Simulation summary

H-passivated Ge(111) surface with one H bonded to each top-layer Ge, band of the bend of GeH bonded to three Ge (8 modes per cell) at the reacting site after the step Ge-H* + MoO2Cl2 → Ge-MoO2Cl* + HCl, 1.2 nm² cell by rev-vdW-DF2 (remark: not checked against measurements; the product may have lower forms) -> infrared intensity (per cell, field normal to the surface) 0.3 km/mol
reaction H2O + SiF(OH)2(GeH3) → SiF(OH)3 + GeH4 in aqueous solution, undissociated molecules at 1 mol/L in pure water, no explicit solvent by LC-ωPBE-D3(BJ)/SMD//B3LYP-D4 (remark: checked against only a few measurements) -> Gibbs energy of reaction at 25 °C -101.3 kJ/mol
rutile magnesium difluoride, Fe in an interstitial position by DFT-HSE06 (remark: the guest may have taken a host atom's site) -> distance from the Fe atom to its nearest neighbour, F (charge -1) 2.12 Å
amorphous In-Ga-Zn-O (In:Ga:Zn = 2:1:2), H on metal at an O vacancy holding two H (charge 0) by HSE06 on r2SCAN geometries (remark: such values missed their lab check, which had only other elements; a learned potential made the glass; some sites include a lasting rearrangement of the glass) -> size of the quadrupole coupling C_Q of ²H (mean over 14 sites) 0.062 MHz, size of the quadrupole coupling C_Q of ²H (lowest of 14 sites) 0.028 MHz, size of the quadrupole coupling C_Q of ²H (highest of 14 sites) 0.087 MHz, scatter (1σ) of the size of the quadrupole coupling C_Q of ²H (over 14 sites) 0.016 MHz
wurtzite GaN [P63mc], S on N's site next to a vacancy of Ga, charge -2, Cs symmetry, local vibrational mode: the 3rd highest of 4, in a phonon gap by HSE06 at r2SCAN's lattice (remark: its lab check passed, but had no case like this) -> harmonic wavenumber 392 cm-1
AlIr [Pm-3m, No. 221], missing Al atom paired with O in an interstitial position by RPBE + defect scattering theory (remark: not checked against measurements; only metastable, as the same atoms are lower as a pair) -> residual resistivity in the dilute limit 39.6 μΩ cm per at.%
the reaction Rh(acac)3* → Rh(acac)2* + acac* on Rh(211) precovered with 5.6 O per nm², 1.78 nm² cell, acac: acetylacetonate by harmonic transition-state theory on RPBE//rev-vdW-DF2 (remark: DFT didn't follow the whole path; may be too fast, as any rise to the separated fragments isn't counted; the reactant is unbound in this method, so this means little) -> log10 of the forward rate constant in s⁻¹ (200 °C) -1.7, log10 of the forward rate constant in s⁻¹ (300 °C) 1.1, log10 of the forward rate constant in s⁻¹ (400 °C) 3.0
clean (-111)-oriented monoclinic ZrO2 surface, surface Zr atom (bonded to 6 O, and to C of the adsorbate; 0.9 Å below the adsorbate-free surface's top heavy atom) beside intact adsorbed AlMe2Cl, coverage 0.75 per nm² by PBEsol ΔSCF on r2SCAN+rVV10 geometries (remark: its lab check passed, but had no case like this; less sure for a transition metal in a compound) -> core-level Zr 3d5/2 binding-energy shift (relative to the substrate's own line) 0.11 eV
amorphous In-Ga-Zn-O (In:Ga:Zn = 1:4:1), In atom (neighbours O at 2.07, 2.16, 2.18, 2.21 and 2.32 Å; H at 1.85 Å; nearest metal Ga at 3.02 Å; 1.85 Å from the defect) at interstitial H (charge -1; as H on metal; nearest metals In at 1.9 Å, Ga at 1.9 Å, Zn at 2.6 Å, Ga at 2.8 Å and Zn at 3.1 Å) by DFT-r2SCAN (remark: not checked against measurements; a learned potential made the glass; usually not the lowest form at this charge; includes a lasting rearrangement of the glass; without the cell's charged background, about 0.2 eV higher per unit of positive charge; with the core hole its sign may differ) -> initial-state In 1s binding-energy shift (relative to its element's mean in the defect-free film) 0.20 eV, initial-state In 1s binding-energy shift (relative to the same atom without the defect) -0.10 eV
amorphous SiO2 with 1.4 × 10¹⁴ free OH groups/cm², etch step (*O)SiF3 + HF(g) + NH3(g) → *OH + NH3(g) + SiF4(g) (HF breaking the last Si-O back bond, with NH3 as the proton's relay; once the site has reacted with 2 HF), at the Si that starts bonded to F at 1.56, F at 1.57, F at 1.58 and O at 1.59 Å, whose 1.59 Å bond breaks, 1.45 nm² cell by HSE06-D3(BJ)//r2SCAN+rVV10 (remark: r2SCAN+rVV10 missed its lab check on barriers; a barrierless path may exist; a higher saddle may lie on the way; one patch of a glass that a learned potential made; one site of one small amorphous model; the product is barely a minimum; the saddle covers only a later part of the step; the saddle covers only part of the step; the surface is metastable, as it has a lower form) -> reverse barrier (from the adsorbed products) 0.02 eV
hydroxylated wurtzite ZnO(10-10), with 3.0 terminal OH, 3.0 bridging OH and 3.0 H2O per nm², surface O atom (bonded to H and Zn, and to Hf of the adsorbate; donating an H bond to O; 0.1 Å below the adsorbate-free surface's top heavy atom) beside the adsorbed product of the step O-H* + Hf(NEtMe)4 → O-Hf(NEtMe)3* + HNEtMe, coverage 0.75 per nm² by r2SCAN ΔSCF on r2SCAN+rVV10 geometries (remark: its lab check passed, but had no case like this; the product may have lower forms) -> core-level O 1s binding energy (from the vacuum level of the adsorbate-free surface, calibrated to one measured line) 535.45 eV, core-level O 1s binding-energy shift (relative to the substrate's own line) 0.50 eV, initial-state part of the O 1s shift (relative to the substrate's own line) -0.40 eV, final-state (screening) part of the O 1s shift (relative to the substrate's own line) 0.90 eV
amorphous Ga-Zn oxide (Ga:Zn = 2:1), O atom (bonded to 2 Ga and 1 Zn; 2.76 Å from the defect) at interstitial H (charge +1; as a hydroxyl; nearest metals Ga at 2.3 Å, Ga at 2.5 Å, Ga at 2.5 Å, Ga at 2.7 Å and Zn at 2.8 Å) by HSE06 on r2SCAN geometries (remark: such values missed their lab check; a learned potential made the glass; includes a lasting rearrangement of the glass) -> quadrupole coupling C_Q of ¹⁷O 5.36 MHz
Al3Pd2 [P-3m1, No. 164], freestanding 0.63-nm-thick (11-20)-oriented thin film, 3 atomic layers, 300 K, current along [1-100] by PBEsol on rescaled r2SCAN geometries (remark: not checked against measurements) -> ballistic conductance per width (Fermi level shifted by -0.2 eV) 5.92 G₀/nm, ballistic conductance per width (Fermi level shifted by -0.1 eV) 5.91 G₀/nm, ballistic conductance per width (Fermi level shifted by +0.1 eV) 5.42 G₀/nm, ballistic conductance per width (Fermi level shifted by +0.2 eV) 4.84 G₀/nm
SiH2Cl2 adsorbed on bare β-Si3N4(10-10), coverage 0.76 per nm², intact by rev-vdW-DF2//r2SCAN+rVV10 (remark: not checked against measurements; at best metastable, as a reacted form is lower in r2SCAN+rVV10) -> adsorption energy (negative if bound) -1.01 eV
Al diffusion in fcc Ir along the Σ3 (112) symmetric tilt grain boundary with tilt axis [1-10] by DFT-PBEsol (remark: the same calculation in r2SCAN missed its lab check) -> activation energy including any defect formation (along [1-10]) 3.07 eV, activation energy including any defect formation (along [11-1]) 3.37 eV
non-crystalline In-Zn oxide of metal composition In:Zn = 5:1, Zn atom (bonded to 4 O; 2.65 Å from the defect) at an O vacancy (charge 0; the missing O was bonded to 2 In and 2 Zn; nearest metals In at 1.6 Å, Zn at 1.9 Å, In at 2.2 Å, Zn at 2.7 Å and In at 3.8 Å) by DFT-r2SCAN (remark: such values missed their lab check; a learned potential made the glass; it may ionize in a larger cell) -> quadrupole coupling C_Q of ⁶⁷Zn 36.6 MHz, field-gradient asymmetry η 0.84